Simulation summary

a-InGaZnO$_{4}$ with OH coverage of 6.9 nm⁻², Cl atom (in ClMoO2; bonded to Mo) of reacted MoO2Cl2 (split into ClMoO2 (on O) and Cl (on Ga)), coverage 0.86 per nm²
functional: r²SCAN+rVV10
remark: one small patch, and a learned potential made the glass; the surface is metastable, as it has a lower form; other products may be lower
length of the Cl–Mo bond: 2.27 angstrom
z − z(top heavy atom of the adsorbate-free surface): 2.5 angstrom

bare, unpassivated (110) RuAl, Cl atom (in Cl2MoO2; bonded to Mo) of reacted MoO2Cl2 (split into Cl2MoO (on Al and Ru) and O (on Al and Ru)), coverage 1.00 per nm²
functional: r²SCAN+rVV10
remark: other products may be lower
length of the Cl–Mo bond: 2.29 angstrom
z − z(top heavy atom of the adsorbate-free surface): 3.7 angstrom

clean NiSi(010) surface (indexed in Pnma with b as the shortest axis), Cl atom (bonded to Mo, and to Ni of the surface) of intact adsorbed MoCl5, coverage 0.89 per nm²
functional: r²SCAN+rVV10
remark: the thin slab distorts; the surface is metastable, as it has a lower form; partly dissociated, with a bond stretched by over 18%; at best metastable, as a reacted form is lower
length of the Cl–Mo bond: 2.41 angstrom
Cl(adsorbate)-Ni(surface) bond distance: 2.26 angstrom
z − z(top heavy atom of the adsorbate-free surface): 2.4 angstrom

bare Mo(110) surface, Cl atom (bonded to Mo, and to 3 Mo of the surface; one of 2 alike) of intact adsorbed MoCl5, coverage 0.89 per nm²
functional: r²SCAN+rVV10
remark: may be in another magnetic state; at best metastable, as a reacted form is lower
length of the Cl–Mo bond: 2.58 angstrom
d$_{min}$(Cl_ads–Mo_surf): 2.52 angstrom
longest Cl–Mo bond length to the surface: 2.81 angstrom
z − z(top heavy atom of the adsorbate-free surface): 2.1 angstrom